| Compound | Symmetry | Method | Result |
|---|---|---|---|
| Br6Cl2Mg3Sn | P-3m1 | r²SCAN+rVV10 | calculated Kane parameter Ep for the transition across the lowest direct bandgap 1.67 eV |
| AsO5Ta | P4/n | DFT (r2SCAN) | volume per atom 12.4 Å³ per atom |
| NiPa2Si3 | P-6m2 | DFT (r2SCAN) | calculated band gap Eg 0.00 eV |
| PbTeTh | P4/nmm | DFT (PBEsol) | volume per atom 29.6 Å³ per atom |